Computed values

According to r2SCAN, a Si dangling bond backed by two O and one Si near the SiO2/Si(001) interface (model 2) (0.9 Å into the amorphous SiO2 from interface 1, total charge 0, reaction: Si-H + NH3 → Si-NH2 + H2) (remark: one path at one site in one model; only H's modes are counted; not checked against measurements) has a zero-point correction to the forward barrier (with hydrogen) of -0.174 eV, a zero-point correction to the forward barrier (with deuterium) of -0.123 eV, a zero-point correction to the reverse barrier (with hydrogen) of -0.046 eV, a zero-point correction to the reverse barrier (with deuterium) of -0.033 eV, a zero-point correction to the reaction energy (with hydrogen) of -0.128 eV and a zero-point correction to the reaction energy (with deuterium) of -0.090 eV.